Formula & Symmetry & Case & Theory & Remark & Result \\
\hline
hexagonal Hf₃Pt₂NiAl₃ & P6̄2m & (101̄0) surface, 18.3 Å thick layer & DFT-LDA & doubtful & density of states within about 0.2 eV of the Fermi level 0.485 states/eV per atom \\
tetragonal CuAu₅Sn₄ & I4 & (110) surface, 11.8 Å thick layer & N12 & - & density of states within about 0.2 eV of the Fermi level 0.348 states/eV per atom \\
orthorhombic La₃InGe & Fmmm & (110) surface, 8.7 Å thick layer & r2SCAN meta-GGA & - & density of states within about 0.2 eV of the Fermi level 0.960 states/eV per atom \\
ThCr2Si2-type TbFe2Ge2 & I4/mmm & (100) surface, 4.0 Å film & HSE06 hybrid DFT & - & density of states within about 0.2 eV of the Fermi level 0.307 states/eV per atom; spin polarisation near the Fermi level 81.20 %; largest spin moment on one atom 5.907 μB \\
HfTiPd4Al2 & P-6m2 & - & vdW-DF3-opt1 & - & density of states within about 0.2 eV of the Fermi level 0.669 states/eV per atom \\
Co3Zn2Ge2 & R-3m & (0001) surface, 19.3 Å film & HSE06 hybrid DFT & - & density of states within about 0.2 eV of the Fermi level 0.335 states/eV per atom \\
trigonal BaSr₂Ca₄ & P3m1 & (112̄0) surface, 10.0 Å thick layer & r2SCAN+SOC & - & density of states within about 0.2 eV of the Fermi level 1.350 states/eV per atom \\
yttrium disilicide & - & film with its surfaces parallel to the (110) planes, ≈8 Å thick, Y → Lu substitution at the outermost Y sites & rev-vdW-DF2 & - & density of states within about 0.2 eV of the Fermi level 0.443 states/eV per atom \\
tetragonal ScSbSe & P4/nmm & (110) surface, 5.4 Å thick layer & SCAN+rVV10 & doubtful & density of states within about 0.2 eV of the Fermi level 0.574 states/eV per atom \\
Y₂Pd₂In & - & film with its surfaces parallel to the (100) planes, ≈8 Å thick, Pd → Ge substitution at the outermost Pd sites & HSE06 hybrid DFT & - & density of states within about 0.2 eV of the Fermi level 0.455 states/eV per atom \\
monoclinic Ba₈ZnGa₂ & C2/m & (110) surface, 5.5 Å thick layer & HSE06 hybrid DFT & - & density of states within about 0.2 eV of the Fermi level 0.779 states/eV per atom \\
tetragonal LaNi₄Si₂ & I4/mcm & (101) surface, 10.3 Å thick layer & r2SCAN+rVV10 & - & density of states within about 0.2 eV of the Fermi level 0.673 states/eV per atom \\
cubic ScPt₂In & Fm3̄m & (110) surface, 11.5 Å thick layer & DFT (PBEsol) & doubtful & density of states within about 0.2 eV of the Fermi level 0.466 states/eV per atom \\
tetragonal Ti₂Pt₂Pd & P4/mbm & (100) surface, 3.6 Å thick layer & HISS+SOC & - & density of states within about 0.2 eV of the Fermi level 0.581 states/eV per atom \\
BaNiF6 & - & (11-20) film, about 11 Å thick, with Br for the outermost F & BEEF-vdW & - & density of states within about 0.2 eV of the Fermi level 0.349 states/eV per atom; spin polarisation near the Fermi level -25.48 %; largest spin moment on one atom 1.734 μB \\
Rh3Cu7 & C2/m & (110) surface, 14.1 Å film & DFT (PBEsol) & - & density of states within about 0.2 eV of the Fermi level 1.029 states/eV per atom \\
Hf4Fe & I4/m & (100) surface, 7.7 Å film & DFT (PBEsol) & - & density of states within about 0.2 eV of the Fermi level 1.266 states/eV per atom; largest spin moment on one atom 0.000 μB \\
cubic RuPdAs & F4̄3m & (110) surface, 12.1 Å thick layer & r2SCAN meta-GGA & - & density of states within about 0.2 eV of the Fermi level 0.639 states/eV per atom \\
L12 ZrPt₃ & Pm3̄m & (111) surface, 9.2 Å thick layer & TASK & doubtful & density of states within about 0.2 eV of the Fermi level 0.432 states/eV per atom \\
orthorhombic Ir₅Rh₄ & Immm & (001) surface, 17.1 Å thick layer & HISS & - & density of states within about 0.2 eV of the Fermi level 0.778 states/eV per atom \\
trigonal Lu₂CAt₂ & P3̄m1 & - & rVV10 & - & density of states within about 0.2 eV of the Fermi level 0.098 states/eV per atom; shear modulus (Hill average) 21.23 GPa; Young's modulus (Hill average) 54.36 GPa; elastic constant C11 113.6 GPa; elastic constant C12 34.32 GPa; elastic constant C13 12.31 GPa \\
tetragonal In₃Ga₂Te₅ & I4/mmm & (110) surface, 9.1 Å thick layer & DFT-LDA & doubtful & density of states within about 0.2 eV of the Fermi level 0.470 states/eV per atom \\
cubic HfPdCuIn & F4̄3m & (110) surface, 6.8 Å thick layer & HSE06 hybrid DFT & - & density of states within about 0.2 eV of the Fermi level 0.547 states/eV per atom \\
Ni₂Al₅ & - & film with its surfaces parallel to the (001) planes, ≈10 Å thick, Al → In substitution at the outermost Al sites & HSE06 hybrid DFT & doubtful & density of states within about 0.2 eV of the Fermi level 0.278 states/eV per atom \\